Simulation summary

Calculations on the formation of Ti(CH3)Cl2* and an adsorbed chlorine atom from Ti(CH3)Cl3* on silicon-terminated C49-type TiSi2(021) (Miller indices for a < c < b) with optB88-vdW//rev-vdW-DF2 (remark: the same calculation in rev-vdW-DF2 missed its lab check; DFT didn't follow the whole path) yield an activation energy from the adsorbed reactant of 0.14 eV and a transition-state energy relative to the gas-phase reactant of -0.43 eV.
Calculations on a vacancy of Ga next to interstitial H in InGaZnO4 in P2/m (Ga and Zn ordered in rows, charge -1, spin 1/2, about C1 symmetry, nucleus: O with 1 Ga at 1.89 Å and 1 Zn at 2.00 Å, with the most spin) with DD-PBE0 on HSE06 geometries (remark: this charge is never the stable one) yield an isotropic hyperfine parameter a for ¹⁷O of -44.7 MHz, an anisotropic ¹⁷O hyperfine coupling constant b (A∥ = a + 2b) of -121 MHz, a ¹⁷O quadrupolar coupling constant CQ of -13.2 MHz and a N↑ − N↓ in the atom's Voronoi cell of 0.799 electrons.
Calculations on the reaction Hf(NEtMe)4 → C12H31HfN4* + H* (by C-H scission; Hf(NEtMe)4 = tetrakis(ethylmethylamido)hafnium) at a full inhibitor layer of butanethiol (bound by BuSH → C4H9* + S* + ½ H2; 2.7 per nm²) on bare tungsten(110) (in-plane cell area 1.48 nm²) with r2SCAN+rVV10 (remark: the inhibitors move aside, over an unknown barrier) yield a transition-state C–H distance (reacting atoms) of 1.72 angstrom, a transition-state H–W distance (reacting atoms) of 1.98 angstrom and a transition-state C–W distance (reacting atoms) of 3.14 angstrom.
With RPBE//rev-vdW-DF2, we obtain for CoCp adsorbed on Si-terminated CoSi2(111) (remark: the same calculation in rev-vdW-DF2 missed its lab check) a formation energy relative to Co(s), CH4(g) and H2(g) of 5.32 eV.
With r2SCAN ΔSCF on r2SCAN+rVV10 geometries, we obtain for a Si atom (in C6H15O3Si; bonded to 3 O, and to O of the surface) of reacted Si(OEt)4 (split into C6H15O3Si (on O) and C2H5O (on Si)) on SiO2 (amorphous, dried, strained and exposed Si, free OH: 1.4/nm²) (adsorption density 0.69 nm⁻²) (remark: not checked against measurements; one small patch, and a learned potential made the glass; the surface is metastable, as it has a lower form; other products may be lower) a core-level Si 2p3/2 binding-energy shift (relative to Si bonded to 4 O in gaseous Si(OEt)4) of 0.74 eV, an initial-state part of the Si 2p3/2 shift (relative to Si bonded to 4 O in gaseous Si(OEt)4) of 1.40 eV and a final-state (screening) part of the Si 2p3/2 shift (relative to Si bonded to 4 O in gaseous Si(OEt)4) of -0.66 eV.
With ωB97M-V//ωB97X-D3(BJ), we obtain for gaseous Fe(CO) (name: carbonyliron) (remark: a ground state's spin is unsure; spin-contaminated; the neutral has a lower form) a ΔE_relax (anion, neutral geometry → anion geometry) of -0.06 eV.
Calculations on the reaction SiH2(g) + H* → SiH3* (insertion in a surface bond) at a surface Si atom on H-terminated 4H-SiC(11-20) (in-plane supercell area 1.07 nm²) with rev-vdW-DF2//r2SCAN+rVV10 (remark: not checked against measurements; a structure isn't fully relaxed) yield a ΔE‡ measured from the infinitely separated reactants of -0.87 eV.
With RPBE, we obtain for F segregated to the coincidence interface between Cu(111) and Ru(0001) (area per solute 0.72 nm², surface cell ratio 13:12, relative rotation 16.1°, residual Ru strain -2.7% / -2.7%) (remark: not checked against measurements; an idealized interface, with no sites tried inside the Ru) a min E_seg vs. substitutional solute in bulk Cu (E_seg < 0: segregation favored) of -0.41 eV.